Simulation summary

Q: What does r2SCAN meta-GGA give for La7In3N2 in Cmmm, no. 65?
A: The volume-normalized absorption cross section of a small nanosphere in water (400–700 nm) is 22 μm²/μm³ and the volume-normalized absorption cross section of a small nanosphere in water (700–1350 nm) is 4.6 μm²/μm³.

Q: What does r²SCAN+U give for Sr5Np5O19 in P1, no. 1?
A: The energy above the hull (EAH) is 23 meV per atom and the theoretical density is 7.59 g/cm³.